Computed values

rhombohedral MgO8Pt3 (R-3m, no. 166), 2D form, 1L by r²SCAN+rVV10 -> work function 7.6 eV
CaMg5Ag2 (Immm), (010) surface, 8.7 Å film by optB88-vdW -> work function 3.2 eV
tetragonal MoTa5 (P4/mmm, no. 123), (110) face, 9.2 Å slab by v2-sregTM -> work function 4.9 eV
tetragonal Cu8Ni (I4/mmm, no. 139), (001) face, 3.6 Å slab by DFT (r2SCAN) -> work function 4.8 eV